According to rSCAN, YSeCl (F$\bar{4}$3m) has a m$_e$* of 0.75 m_0.
At the HSE06 level, Zn$_6$PbS$_6$Se (R3m) shows a m$_e$* of 1.01 m_0.
According to PBEsol+D3(BJ)-ATM, MgHfIrAl (F$\bar{4}$3m) has a m$_e$* of 1.24 m_0.
According to PBEsol, sodium trisulfide (Na$_2$S$_3$) (Fdd2) (remark: doubtful) has a m$_e$* of 0.94 m_0.
At the r2SCAN level, HgZn$_3$Se$_3$Te (R3m) shows a m$_e$* of 0.07 m_0.
At the LDA (VWN) level, CaPbTeBr$_2$ (P2/m) shows a m$_e$* of 0.32 m_0.
At the r2SCAN+D3(BJ) level, ordered BeBr$_{1.5}$I$_{0.5}$ (Cm) shows a m$_e$* of 0.56 m_0.
According to OFR2, MgCd$_2$ZnS$_4$ (Pm) has a m$_e$* of 0.19 m_0.
According to r2SCAN, Zn3HgW2O8 (P1) has a m$_e$* of 0.67 m_0.
At the rev-vdW-DF2 level, KH$_4$WNS$_4$ (I$\bar{4}$) shows a m$_e$* of 0.96 m_0.
According to BEEF-vdW, ZnAl2HfN4 (I-42m) has a m$_e$* of 0.61 m_0.
At the r2SCAN+D3(BJ) level, Fr$_2$Ga$_2$Bi$_2$O (C2/m) (remark: doubtful: the gap is so narrow that the bands may be inverted) shows a m$_e$* of 0.18 m_0.
According to HSE06, RbMgSbBr$_6$ (P312) (remark: doubtful) has a m$_e$* of 0.99 m_0.
According to PBEsol, MgZn$_3$Ge$_2$O$_8$ (Cm) has a m$_e$* of 0.23 m_0.
According to PBEsol, CsKOsO4 (I-4) has a m$_e$* of 3.25 m_0.
According to EV93, Ba$_4$RhAsBr$_2$ (P2/m) has a m$_e$* of 0.58 m_0.
According to PBEsol+U, CsRbCu$_2$BrCl$_3$ (Cm) has a m$_e$* of 0.36 m_0.
According to PBEsol+D3(BJ), Al$_2$InB$_2$As$_5$ (Cm) (remark: doubtful: the gap is so narrow that the bands may be inverted) has a m$_e$* of 0.29 m_0.
At the LDA level, MgCu$_2$SiS$_4$ (I$\bar{4}$2m) shows a m$_e$* of 0.24 m_0.
At the TASK level, MgCdSSe (P3m1) (at 1.5 GPa) shows a m$_e$* of 0.25 m_0.
According to HISS, Na$_3$LuBrCl$_5$ (P1) has a m$_e$* of 0.41 m_0.
According to HSE06+D3(BJ), SbAs$_3$O$_2$S$_4$ (Cm) (remark: doubtful) has a m$_e$* of 0.55 m_0.
At the optB88-vdW level, ZnAl$_4$As$_4$Se (R3m) shows a m$_e$* of 0.12 m_0.
At the PBEsol level, Na$_2$RhO$_2$F (P$\bar{3}$m1) shows a m$_e$* of 1.36 m_0.
According to r2SCAN, lithium bismuthide (Li$_3$Bi) (Immm) (remark: doubtful) has a m$_e$* of 0.33 m_0.
According to PBEsol, CsKScBiS$_4$ (P2/m) (remark: doubtful) has a m$_e$* of 0.72 m_0.
According to SCAN, MgCu$_2$GeTe$_3$Se (Cm) (remark: doubtful: the gap is so narrow that the bands may be inverted) has a m$_e$* of 0.06 m_0.
According to PBEsol, Au$_2$Cu$_2$TiS$_4$ (I$\bar{4}$2m) has a m$_e$* of 0.45 m_0.
According to PBEsol, Ba$_3$SeO$_6$ (R$\bar{3}$) has a m$_e$* of 0.61 m_0.
According to LDA, Cd4SSe2Te (Pmm2) has a m$_e$* of 0.04 m_0.
According to r2SCAN, barium yttrium oxide (BaY$_2$O$_4$) (Cmcm) has a m$_e$* of 0.61 m_0.
According to vdW-DF-cx, Y2AgAuS4 (Pm) has a m$_e$* of 0.30 m_0.